First-principles data

rev-vdW-DF2 run on SiF* → F* + Si* on Ir(111) (remark: not checked against measurements) finished: reaction energy with each species adsorbed separately = 1.97 eV
HSE06 on r2SCAN+rVV10 geometries run on rutile TiO2 with 2 Ti replaced by Ge in a supercell of 8 formula units, one quasi-random cell, stress-free, space group Cm (remark: not checked against measurements) finished: theoretical VBM–CBM gap = 3.3 eV
hybrid DFT (HSE06) run on monoclinic hafnium oxide, defect pair of O-site F and an O monovacancy, charge 0, spin 1/2, on the O site with 4 Hf at a mean 2.20 Å and the O site with 3 Hf at a mean 2.08 Å, about C1 symmetry, nucleus: Hf with 7 O at 2.04 to 2.26 Å, 5.75 Å from the atom with the most spin (remark: hardly checked against measurements for such a metal; the orbital term is left out, and may be large; the isotropic part lacks core polarization) finished: ¹⁷⁷Hf isotropic hyperfine parameter a_iso = 17.7 MHz, dipolar ¹⁷⁷Hf hyperfine coupling constant T (A∥ = a_iso + 2T) = -0.43 MHz
binary-encounter-Bethe (BEB) theory on Hartree-Fock orbitals with an ωB97M-V threshold run on gaseous Sb(SiH3)2, name: bis(silyl)antimony (remark: not checked against measurements) finished: Maxwellian-averaged ionization rate coefficient at an electron temperature of 2 eV = 8.3e-16 m³/s, Maxwellian-averaged ionization rate coefficient at an electron temperature of 3 eV = 5.4e-15 m³/s, Maxwellian-averaged ionization rate coefficient at an electron temperature of 5 eV = 2.9e-14 m³/s, Maxwellian-averaged ionization rate coefficient at an electron temperature of 10 eV = 1.2e-13 m³/s
rev-vdW-DF2//r2SCAN+rVV10 run on Si(100) (2×1) reconstructed surface with every dimer atom capped by one H, (dimethylamino)trimethylsilane adsorbed, 1.18 nm² cell (remark: not checked against measurements) finished: E_ads of the molecule (negative = bound) = -0.45 eV
rev-vdW-DF2 run on CCCHCO* dissociation to CCHCC* + O* at the (111) surface of copper (remark: this method missed its lab check) finished: activation energy (Ea) relative to the adsorbed reactant state = 1.92 eV
rev-vdW-DF2 run on 6-atom Ir nanocluster on the hydroxylated α-Al2O3(0001) surface carrying 15.3 bridging OH per nm², lowest form found, unreacted with the surface (remark: the same calculation in r2SCAN+rVV10 missed its lab check) finished: Eb = [n E_adatom/slab − E_cluster/slab − (n − 1) E_slab]/n = 3.20 eV, energy to remove one atom from the cluster as an isolated adatom = 4.86 eV, energy per metal atom referenced to the bulk phase of the metal = 2.93 eV, Eb/n relative to isolated gas-phase atoms (positive = bound) = 4.78 eV, fragmentation energy into adsorbed clusters of 4 and 2 atoms = 4.80 eV, fragmentation energy into adsorbed clusters of 3 and 3 atoms = 5.82 eV
r2SCAN+rVV10 run on SiO2(101) (α-cristobalite, 4.9 single silanols/nm²), band of the rock of CH2 bonded to C and N (mixed with the rock of CH3 bonded to C; the lower in wavenumber of 2 such; 2 modes per cell) at the reacting site after the step O-H* + Hf(NEtMe)4 → O-Hf(NEtMe)3* + HNEtMe, 1.6 nm² cell (remark: such values missed their lab check in r2SCAN+rVV10; the product may have lower forms) finished: intensity-weighted mean harmonic frequency = 789 cm-1, harmonic vibrational frequency upon H-to-D isotopic substitution = 585 cm-1
CCSD(T)//ωB97X-D3(BJ) run on gas-phase dissociative electron attachment e⁻ + Ni(MeCp) → Ni⁻ + MeCp (remark: not checked against measurements) finished: thermodynamic threshold energy at 0 K = 1.99 eV
r2SCAN+rVV10 run on hydroxylated anatase TiO2(001) (4.7 terminal OH per nm²) with adsorbed MoCl5, coverage 0.78 per nm², intact (remark: not checked against measurements; the real surface's reconstruction is left out) finished: binding energy to the surface (negative if bound) = -1.38 eV
ωB97M-V//ωB97X-D3(BJ) run on gas-phase dissociation InMe3(PH3)⁺ → InMe3⁺ + PH3 (remark: not checked against measurements) finished: reaction energy for dissociation at 0 K = 0.72 eV
rev-vdW-DF2 on r2SCAN+rVV10 geometries run on a-SiCN:H (39 at.% H, Si36N22C28H54), reaction Si-N + H2O → Si-OH + H-N of one molecule with one Si-N bond, at one 1.79 Å bond picked for a low product, with the attacked Si bonded to 4 N, and the leaving N to 3 Si at angles of 112° and 127° to the bond (remark: barely checked against measurements; the glass is a bond-switching model; probably about 0.2 eV too low, to judge by coupled cluster on molecules) finished: energy of the transition state with respect to the separated reactants (free molecule and glass) = 2.22 eV, activation energy relative to the molecule's lowest-energy state next to the bond = 1.02 eV
r2SCAN+rVV10 run on one gold atom on an unsupported 1H-phase WS2 monolayer with one sulfur vacancy on the upper side, where it lands from below finished: net atomic charge of Au from Bader analysis = -0.11 e, atomic moment of gold by Hirshfeld analysis = 0.68 Bohr magnetons, net spin moment = 1 Bohr magnetons, shortest Au-S distance = 2.32 Å
hybrid DFT (HSE06) run on β-gallium oxide, defect pair of Ga-site Ge and a Ga monovacancy, charge 0, spin 1, on the Ga site with 4 O at a mean 1.84 Å and the Ga site with 4 O at a mean 1.84 Å, about C2h symmetry, nucleus: Ge with 6 O at 1.90 to 1.93 Å, part of the defect, 3.72 Å from the atom with the most spin finished: ⁷³Ge quadrupolar coupling constant = -14.0 MHz, asymmetry parameter of the electric-field-gradient (EFG) tensor = 0.73, net spin within the atom's Voronoi cell = 0.000 electrons
DFT (r2SCAN) run on CuAl2 (I4/mcm), dissolved Cr, rich limits set by the pure elements or spontaneous vacancies, ignoring other compounds (remark: this method missed its lab check; this route is in doubt) finished: equilibrium activation energy for diffusion by the Al vacancy mechanism, relative to its most stable site (Cu-rich limit) = 1.70 eV, activation energy for Al-vacancy-mediated diffusion at equilibrium under Al-rich conditions, referenced to the most stable site = 1.94 eV
r2SCAN molecular dynamics run on pristine platinum (111) surface, one impact of a neutral 14.3 eV Xe atom, incident at 45° from the normal, on a line that passes 1.31 Å from Pt at the top and 1.61 Å from Pt at the top, slab at 0 K, depths below the host's highest atom, negative above it (remark: one trajectory, not a mean) finished: potential energy gained by the system at time 90.4 fs = 5.21 eV, potential energy gained by the system at time 94.1 fs = 5.57 eV, potential energy gained by the system at time 131.2 fs = 3.27 eV, potential energy gained by the system at time 188.6 fs = 3.77 eV, potential energy gained by the system at time 245.5 fs = 3.89 eV, potential energy gained by the system at time 283.6 fs = 3.30 eV
transition-state theory on rev-vdW-DF2//r2SCAN+rVV10 run on clean (0001) surface of ruthenium, reaction HfCp(NMe2)3 → Hf(C5H5)(NMe2)2* + NMe2* (HfCp(NMe2)3 = (cyclopentadienyl)tris(dimethylamido)hafnium) at a full inhibitor layer of 1-hexyne (bound by BuCCH → C6H9* + ½ H2; 6.3 per nm²), 1.57 nm² cell, gas at 10 Pa (remark: not checked against measurements; a surface atom is drawn up, over an unknown barrier; from a constrained structure, not a true saddle; with estimated vibrations) finished: log10[k(250 °C)/s⁻¹] for the adsorbed precursor state reacting = -84.8
ωB97X-D3(BJ) run on gas-phase formation of MoHF4 and BH2F from MoF5 and BH3 via ligand exchange finished: R_Mo–F (reacting bond in reactant 1) = 1.81 Å, MBO of the reacting Mo–F bond in reactant 1 = 0.96, Hirshfeld charge of Mo in the first reactant = 1.08 e, B–H bond length (reacting bond, second reactant) = 1.20 Å, Mayer bond order (MBO) of the reactive B–H bond in the second reactant = 0.98, q_Hirshfeld(B) in reactant 2 = 0.18 e
ωB97M-V//ωB97X-D3(BJ) run on gaseous RhF2(OH), name: difluoro(hydroxo)rhodium finished: anion relaxation energy (E_relaxed − E_neutral geometry) = -0.59 eV
RPBE + dilute-defect thermodynamics run on nickel monoaluminide (NiAl) (Pm-3m, no. 221), 0.2 at.% excess Ni (remark: the same calculation in r2SCAN missed its lab check on diffusion in compounds; a lower path may exist) finished: Q_eff for diffusion via divacancies at 300 °C, E_f + Em = 2.94 eV, Ea = E_f + Em for diffusion by the Al interstitial mechanism at 300 °C, effective value = 5.63 eV
ωB97M-V//ωB97X-D3(BJ) run on gaseous PtCl(CO), name: carbonylchloroplatinum (remark: not checked against measurements; unsure, as CCSD(T) disagrees) finished: vertical EA = 3.16 eV, AEA = 3.32 eV, vertical photodetachment energy of the anion = 3.50 eV
PBEsol on rescaled r2SCAN geometries (VASP) run on InP (F-43m), Sb on P's site at the coherent twin boundary on (111), a rotation twin, charge 0 (remark: not checked against measurements) finished: E_seg at the site nearest the fault plane, negative for binding = -0.003 eV
ωB97M-V/SMD//B3LYP-D4 run on the aqueous cleavage of the Si-N bond of Si(NHSiH3)2F-NHSiH3 (a cluster model of silicon nitride) by water, 3 further explicit waters, in pure water, associative path (remark: this method missed its lab check; the change with temperature is unreliable; ωB97M-V's Si-N barriers are far below those from measured etch rates) finished: maximum Gibbs energy rise from the reactants or any minimum to a later transition state at 80 °C = 79.2 kJ/mol, log10 of the reaction rate per bond in 1/s from the Eyring equation for pure water at 80 °C = 1.1, maximum Gibbs energy rise from the reactants or any minimum to a later transition state at 160 °C = 94.9 kJ/mol, log10 of the reaction rate per bond in 1/s from the Eyring equation for pure water at 160 °C = 1.5
binary-encounter-Bethe (BEB) theory on Hartree-Fock orbitals with an ωB97M-V threshold run on gaseous AlMe2(NEt2), name: (diethylamido)dimethylaluminium (remark: not checked against measurements) finished: total electron-impact ionization cross section at the peak = 22.0 Å², position of the maximum in the electron ionisation cross-section = 72 eV